First-principles data

Sc<sub>4</sub>PtZn<sub>2</sub>Ga (R-3m), Ti incorporated on the Sc sublattice (Ti<sub>Sc</sub>) (8-fold site), substituted fraction x = 1/16 by DFT-r2SCAN → ΔE<sub>sub</sub> 0.7 eV
TaCo<sub>4</sub>Cu (F-43m), Fe incorporated on the Cu sublattice (Fe<sub>Cu</sub>), substituted fraction x = 1/4 by SevenNet-0 (machine-learned potential) → ΔE<sub>sub</sub> -0.2 eV
RuO2 (Pa-3), Br substituting for O, 1 in 16 by SevenNet-0 (machine-learned potential) → ΔE<sub>sub</sub> 3.9 eV
fluorite-type platinum dialuminide (Fm-3m), Cu incorporated on the Al sublattice (Cu<sub>Al</sub>), substituted fraction x = 1/16 by DFT-PBEsol (remark: doubtful) → ΔE<sub>sub</sub> 1.5 eV
CaNi4Si6 (I-42m), Sn substituting for Si (8-fold site), 1 in 18 by PET-OMAD-S (machine-learned potential) → ΔE<sub>sub</sub> 0.7 eV
Cd<sub>2</sub>Zn<sub>3</sub>S<sub>5</sub> (C2), Al incorporated on the Zn sublattice (Al<sub>Zn</sub>) (site 2 of 2), substituted fraction x = 1/9 by BEEF-vdW (remark: doubtful: it includes the strain energy of another functional's geometry) → ΔE<sub>sub</sub> 0.4 eV
Ta<sub>2</sub>VFe<sub>3</sub> (R-3m), W incorporated on the vanadium sublattice (W<sub>V</sub>), substituted fraction x = 1/4 by DFT-PBEsol → ΔE<sub>sub</sub> 0.7 eV
stannite-type CZTSe, Hf incorporated on the Sn sublattice (Hf<sub>Sn</sub>), substituted fraction x = 1/5 by r2SCAN+D3(BJ) → ΔE<sub>sub</sub> -2.2 eV
In<sub>3</sub>Ga<sub>5</sub>As<sub>8</sub> (Fmm2), Sn incorporated on the As sublattice (Sn<sub>As</sub>) (next to 4 Ga), substituted fraction x = 1/16 by SOGGA (remark: doubtful: it includes the strain energy of another functional's geometry) → ΔE<sub>sub</sub> 1.2 eV
Ta<sub>5</sub>CN<sub>4</sub> (P-6m2), P incorporated on the N sublattice (P<sub>N</sub>) (site 2 of 2), substituted fraction x = 1/16 by PET-MAD-S 1.6 (machine-learned potential) → ΔE<sub>sub</sub> 3.1 eV
Cu7Al6 (R-3m), Co substituting for Cu (12-fold site), 1 in 28 by PET-OMat-S (machine-learned potential) → ΔE<sub>sub</sub> -0.3 eV
Ca<sub>4</sub>NiO<sub>6</sub> (R-3c), Pt incorporated on the Ni sublattice (Pt<sub>Ni</sub>), substituted fraction x = 1/4 by DFT-PBEsol → ΔE<sub>sub</sub> 0.4 eV
Cd<sub>2</sub>GeAs<sub>4</sub> (Pnma), Al incorporated on the Ge sublattice (Al<sub>Ge</sub>), substituted fraction x = 1/4 by DFT-r2SCAN → ΔE<sub>sub</sub> -0.4 eV
LaCu<sub>10</sub>In (Pmmm), Pt incorporated on the Cu sublattice (Pt<sub>Cu</sub>) (site 3 of 5), substituted fraction x = 1/20 by DFT-r2SCAN → ΔE<sub>sub</sub> -1.0 eV
Pt<sub>3</sub>Cu<sub>2</sub> (P-3m1), Li incorporated on the Cu sublattice (Li<sub>Cu</sub>), substituted fraction x = 1/14 by PET-OMat-S (machine-learned potential) → ΔE<sub>sub</sub> -1.0 eV
Y<sub>3</sub>GeTe<sub>2</sub> (C2/m), Lu incorporated on the Y sublattice (Lu<sub>Y</sub>) (site 2 of 2), substituted fraction x = 1/18 by PET-MAD-S 1.6 (machine-learned potential) → ΔE<sub>sub</sub> 0.4 eV